Simulation summary

HSE06//r2SCAN+rVV10 gives the removal of one surface atom as SiI3(g) on clean (2×2) adatom-reconstructed Si(111) surface, with rest atoms, after uptake of 11.7 I atoms/nm² (1.53 nm² cell) (remark: not checked against measurements; a rebuilt layer, which a real surface needn't reach; an upper bound) a removal energy (at the easiest site found, with any ligands taken from the surface) of 0.21 eV.
RPBE//r2SCAN+rVV10 predicts that the removal of one surface atom as SiF4(g) on 4H-SiC(0001):H (one H per top Si atom) following adsorption of 6.1 HF per square nanometre (0.98 nm² cell) (remark: not checked against measurements; a rebuilt layer, which a real surface needn't reach; an upper bound; on the hexagonally stacked one of this polytype's two terraces) has a removal energy (at the easiest site found, with any ligands taken from the surface) of 2.03 eV.